Simulation summary

tetragonal SnAu2Sc2Ge [P-4m2], magnesium dopant on a scandium site (MgSc) (site 2 of 2), 1 in 8 by MACE-MPA-0 (machine-learned potential) -> ΔE_sub 1.18 eV
TiTaW [Imma], neutral W-on-Ta antisite, 36-atom cell, from the pure elements by PET-OMat-S (machine-learned potential) -> ΔE_f 0.64 eV